LaYTa2O8 (space group C2), +0.75% biaxial strain in the (001) plane / r2SCAN / average volume per atom 13.1 Å³ per atom
HfZrTi2Si8 (space group Amm2) / r2SCAN / lattice parameter a 7.218 Å / b-axis length 3.598 Å / lattice parameter c 14.17 Å / D_calc 5.326 g/cc / average nearest-neighbor distance 2.525 Å
ordered Hg0.125Zn0.875Te (space group Pm), +3% biaxial strain in the (010) plane / r2SCAN / lattice parameter a 7.781 Å / b-axis length 4.277 Å / lattice parameter c 14.91 Å / D_calc 5.707 g/cc / average nearest-neighbor distance 2.684 Å / d_min(Zn–first shell) 2.656 Å
Mn2Ni4InGa (space group R-3m), -2.4% uniaxial strain along [1-100] / PBEsol / lattice parameter c 20.43 Å / D_calc 8.870 g/cc / average nearest-neighbor distance 2.451 Å / d_min(Mn–first shell) 2.452 Å / longest Mn–neighbour distance in the first coordination sphere 2.977 Å / mean transverse normal strain 1.010 %
VPtSi (space group F-43m), on the lattice of VNiSi / r2SCAN / total magnetic moment per atom 0.33 Bohr magnetons per atom
ordered Sn0.0625Ge0.0625Si0.875 (space group P-4m2) / GFN1-xTB (tight binding) / bulk modulus 82 GPa
ordered Sn0.75Ge0.25Se (space group Pm), -1% biaxial strain in the (001) plane / HSE06@PBE / calculated min. direct gap 1.343 eV
RuCuAl2 (space group Cmme) / r2SCAN / lattice parameter a 5.069 Å / b-axis length 8.139 Å / lattice parameter c 5.112 Å / D_calc 6.883 g/cc / average nearest-neighbor distance 2.538 Å / d_min(Cu–first shell) 2.535 Å
AgCrSeTe (space group R3m), +3% biaxial strain in the (0001) plane, other dimensions held / MS2 (remark: doubtful: it includes the strain energy of another functional's geometry) / strain-induced change in total energy 5.298 meV per atom
B20 MnSi (space group P213), -1.2% uniaxial strain along [110] / PBEsol / calculated band gap 0.00 eV; vs experiment: unstrained MnSi (P213): band gap = 0 eV (a metal, no gap)
Al / PET-OMat-S (machine-learned potential) / bulk modulus 76 GPa; vs experiment: bulk modulus = 75 GPa (pure, soft)
CsCaIBr2 (space group P4/mmm) / r2SCAN / D_calc 3.759 g/cc / average nearest-neighbor distance 3.145 Å / lattice parameter a 5.719 Å / lattice parameter c 6.208 Å / mean distance d_avg of the 6 nearest atoms from the Ca site 2.941 Å